{"formula": "Ge2H6O2S", "sg": "Cmcm, No. 63", "xc": "HSE06+D3", "electron band mass [mₑ]": 0.77}
{"formula": "high-pressure clinoenstatite (MgSiO3)", "sg": "C2/c", "case": "-1% biaxial strain in the (100) plane", "xc": "r²SCAN", "electron band mass [mₑ]": 0.42}
{"formula": "TlCs2Br3", "sg": "Immm, No. 71", "xc": "mBEEF", "electron band mass [mₑ]": 0.76}
{"formula": "LaHAt2", "sg": "R3m, No. 160", "xc": "vdW-DF2", "remark": "doubtful", "electron band mass [mₑ]": 3.76}
{"formula": "AgRuF6", "sg": "P-31c, No. 163", "case": "pressurized to 5 GPa", "xc": "GGA-PBEsol", "electron band mass [mₑ]": 1.97}
{"formula": "NbOBrI2", "sg": "C2/m, No. 12", "case": "biaxially strained by -1% in the (010) plane", "xc": "rev-vdW-DF2", "electron band mass [mₑ]": 2.36}
{"formula": "Fr2AsOF5", "sg": "I4mm", "case": "-1.6% uniaxial strain along [110]", "xc": "HSE", "electron band mass [mₑ]": 0.56}
{"formula": "Ca4BiTe2Br", "sg": "Cccm", "xc": "r²SCAN", "electron band mass [mₑ]": 0.35}